## CaBiBS4 (C2/m), sheet, 1 layer
rVV10 results
E_form: -0.9 eV per atom

## PdAgF6 (P-1, No. 2), point defect Cl_F (site 1 of 6), 1 of 36 replaced
DFT-LDA results
remark: doubtful: it includes the strain energy of another functional's geometry
ΔE_sub: 1.1 eV

## V2Se3 (C2/m), sheet, 1 layer
r²SCAN+D3(BJ) results
cleavage energy Ecl: 0.5 J m-2

## PdAuBi4 (P2_1/c, No. 14), (001) facet, slab thickness = 10.2 Å
HSE results
remark: doubtful: it includes the strain energy of another functional's geometry
surface energy: 0.3 J m-2

## Ta2WS5Se (Cm, No. 8)
r²SCAN+SOC results
density of states within about 0.4 eV of the Fermi energy: 0.503 states/eV per atom

## BaPbTi2O6 (Amm2, No. 38), point defect Sn_Pb, 1 of 4 replaced
LAK results
calculated largest energy gap near the Fermi level: 2.151 eV
calculated energy of the lowest unoccupied state relative to the highest occupied state: 2.151 eV

## Ti12Cu3Ni (I4/mmm, No. 139)
HSE results
density of states within about 0.4 eV of the Fermi energy: 0.714 states/eV per atom

## Mg2Zn3Se5 (I-4m2, No. 119)
GGA-PBEsol results
wavenumber of the lowest-lying optical phonon at the Brillouin zone centre (negative if imaginary): 41.36 cm⁻¹

## TiCu4 (Pnma), (001) surface, 6.4 Å film
HSE results
density of states within about 0.2 eV of the Fermi energy: 0.317 states/eV per atom

## Y4RuCu2Zn (R-3m, No. 166), (11-20) facet, slab thickness = 7.3 Å
MACE-MPA-0 (machine-learned potential) results
surface energy: 1.0 J m-2

## InGaP2 (P-4m2, No. 115), point defect Si_P (next to 4 In), 1 of 12 replaced
r²SCAN results
remark: doubtful: the cell may not be fully relaxed
per-atom volume change ΔV/V0: 1.088 %

## SrCaPd2O6 (Amm2, No. 38)
GGA-PBEsol results
speed of sound (shear waves, polycrystal): 3.403 km/s
Debye temperature derived from elastic moduli: 498.9 K
directionally averaged hole effective mass (harmonic mean): 2.164 m₀

## YbHg (Pm-3m)
r²SCAN+SOC results
remark: doubtful
density of states within about 0.2 eV of the Fermi energy: 4.383 states/eV per atom
Fermi-surface average of vF: 0.863 10⁵ m/s

## PbSn2S2Se (Cmc2_1, No. 36), (001) facet, slab thickness = 8.8 Å
PET-MAD-S 1.6 (machine-learned potential) results
surface energy: 0.2 J m-2

## RbSrCl3 (Pnma)
GGA-PBEsol results
electron effective mass: 0.41 m₀

## Ni3Fe (R-3m, No. 166), (11-20) facet, slab thickness = 6.2 Å
GGA-PBEsol results
magnetic moment per atom: 1.2 μ_B/atom

## tetragonal perovskite SrNbO3 (I4/mcm, No. 140), point defect V_O× (4-fold site), 40-atom supercell, elemental reference states
SevenNet-l3i5 (machine-learned potential) results
defect formation energy: 5.9 eV

## scheelite-type strontium molybdate(VI), point defect H_O, dopant: H, 12.5%
HISS results
remark: doubtful
calculated largest energy gap near the Fermi level: 3.197 eV

## Y5Ga2Sn (Fmmm, No. 69), point defect Sb_Sn, 1 of 4 replaced
HSE results
ΔE_sub: -0.5 eV

## TiVW (P4/nmm)
PET-OMAD-S (machine-learned potential) results
shear modulus (VRH average): 29.01 GPa
Young's modulus E in the Hill approximation: 81.98 GPa
C11: 231.4 GPa
C12: 131.5 GPa
C13: 121.8 GPa
C33: 204.3 GPa

## Y2Ge2Bi (P4/mbm, No. 127), point defect V_Ge×, supercell size: 30 atoms
r²SCAN results
density of states within about 0.4 eV of the Fermi energy: 0.467 states/eV per atom

## Na2BaSiSe4 (I-42m), neutral Se-on-Si antisite, 32-atom cell
TASK results
calculated largest energy gap near the Fermi level: 1.653 eV
calculated energy of the lowest unoccupied state relative to the highest occupied state: 1.653 eV

## TaCo8 (I4/mmm, No. 139), point defect V_Co× (next to 11 Co and 1 Ta), 27-atom supercell, Ta-rich conditions
r²SCAN results
defect formation energy: 1.6 eV

## Hf2CoCu3Al2 (P3m1, No. 156), point defect Ni_Cu (next to 3 Al, 3 Co, 1 Cu and 4 Hf), 1 of 12 replaced
DFT-LDA results
remark: doubtful: it includes the strain energy of another functional's geometry
ΔE_sub: -0.7 eV

## Si7C5Ge2 (Imm2), neutral Si interstitial, 28-atom cell
DFT-LDA results
density of states within about 0.4 eV of the Fermi energy: 0.128 states/eV per atom

## BiGaSnTe (R3m), neutral Bi-on-Ga antisite, 28-atom cell, from the pure elements
r²SCAN+D3(BJ) results
defect formation energy: 0.9 eV

## Pu2ZnPd3 (R-3m)
GGA-PBEsol results
average volume per atom: 18 Å³ per atom

## orthorhombic beryllium silicon nitride (Pna2_1, No. 33), (100) facet, slab thickness = 7.5 Å
r²SCAN results
CBM depth below vacuum: 3.0 eV

## Sr2Cu3O5 (Cmmm, No. 65)
r²SCAN results
density of states within about 0.2 eV of the Fermi energy: 0.311 states/eV per atom

## ScVB4, film, in (11-20) orientation,, slab thickness of about 8 Å
GGA-PBEsol results
work function φ: 4.6 eV

## Ta2W2S7Te (P1, No. 1), point defect V_W× (6-fold site), supercell size: 24 atoms
r²SCAN+D3(BJ) results
remark: doubtful: the cell, or its vacuum, may be too small for this result
density of states within about 0.4 eV of the Fermi energy: 0.317 states/eV per atom

## CoPdGe2Si2 (R3m), (11-20) surface, 4.0 Å film
HSEsol results
calculated band-gap energy: 0.0 eV